DFT results

SiMeCl3 adsorbed on Si(100)-(2×1), with one OH and one H on each dimer, and every OH on the same side of the row (coverage 0.85 per nm², intact) was studied in HSE06-D3//r2SCAN+rVV10 (remark: not checked against measurements; the clean slab may have lower forms), where its adsorption energy E_ads (negative = exothermic) equals -0.52 eV.
GaCl3 on hydroxylated anatase TiO2(001) with 4.7 terminal OH per nm² (molecularly adsorbed at 0.78 per nm²) was studied in rev-vdW-DF2//r2SCAN+rVV10 (remark: not checked against measurements; the real surface's reconstruction is left out; counts from the monomer, though the vapour can be largely dimers), where its adsorption energy E_ads (negative = exothermic) equals -1.50 eV.
CH4 on the Ge(100)-(2×1):Cl surface, one Cl on every dimer atom (molecularly adsorbed at 0.78 per nm²) was studied in ωB97M-V//r2SCAN+rVV10 (remark: not checked against measurements), where its adsorption energy E_ads (negative = exothermic) equals -0.12 eV.
Within r2SCAN+rVV10, C2H6 on monoclinic HfO2(001) after fluorination to 7.6 bridging F per square nanometre (molecularly adsorbed at 0.95 per nm²) (remark: not checked against measurements; one of several forms of this termination; the surface is metastable, as it has a lower form) is found to have an adsorption energy E_ads (negative = exothermic) of -0.40 eV.
GeEt4 adsorbed on α-cristobalite SiO2(101) with 4.9 single silanols per nm² (molecularly adsorbed at 0.61 per nm²) was studied in ωB97M-V//r2SCAN+rVV10 (remark: the same calculation in r2SCAN+rVV10 missed its lab check), where its adsorption energy E_ads (negative = exothermic) equals -0.65 eV.
Within rev-vdW-DF2, SiCl4 adsorbed on the clean Ni(100) surface (molecularly adsorbed at 1.04 per nm²) (remark: the same calculation in r2SCAN+rVV10 missed its lab check; at best metastable, as a reacted form is lower in r2SCAN+rVV10) is found to have an adsorption energy E_ads (negative = exothermic) of -0.51 eV.
hexafluoroacetylacetone (enol) adsorbed on bare θ-TaN(0001), ending in Ta (molecularly adsorbed at 1.12 per nm²) was studied in rev-vdW-DF2 (remark: the same calculation in r2SCAN+rVV10 missed its lab check; the surface is metastable, as it has a lower form; at best metastable, as a reacted form is lower in r2SCAN+rVV10), where its adsorption energy E_ads (negative = exothermic) equals -4.23 eV.
Within r2SCAN+rVV10//rev-vdW-DF2, SiCl4 adsorbed on Ni/Si-terminated NiSi(111) precovered with 2.6 Si per nm² (1.16 nm² cell) (remark: the same calculation in rev-vdW-DF2 missed its lab check on clean surfaces) is found to have an E_ads (negative if bound) of -0.43 eV and a shift in adsorption energy vs. the clean surface (positive if weaker) of 0.01 eV.
RuO4 on amorphous Si3N4 (4.3 NH2 and 4.3 NH per nm²) (molecularly adsorbed at 0.86 per nm²) was studied in HSE06-D3//r2SCAN+rVV10 (remark: not checked against measurements; one small patch, and a learned potential made the glass; the surface is metastable, as it has a lower form; a bond of the surface opens), where its adsorption energy E_ads (negative = exothermic) equals -1.80 eV.
Within rev-vdW-DF2, Hf(NMe2)4 adsorbed on Ru(0001), with a full layer of H in fcc hollows (molecularly adsorbed at 0.99 per nm²) (remark: not checked against measurements; partly dissociated, with a bond stretched by over 18%; a bond of the surface opens) is found to have an adsorption energy E_ads (negative = exothermic) of -1.32 eV.
Within vdW-DF2, MoOCl4(ads) on bare β-phase Mo2N(001) (molecularly adsorbed at 0.69 per nm²) (remark: the same calculation in r2SCAN+rVV10 missed its lab check; the surface is metastable, as it has a lower form) is found to have an adsorption energy E_ads (negative = exothermic) of -5.08 eV.
PH3 adsorbed on bare Co(0001) (coverage 1.19 per nm², intact) was studied in r2SCAN+rVV10 (remark: this method missed its lab check; at best metastable, as a reacted form is lower in r2SCAN+rVV10), where its adsorption energy E_ads (negative = exothermic) equals -1.60 eV.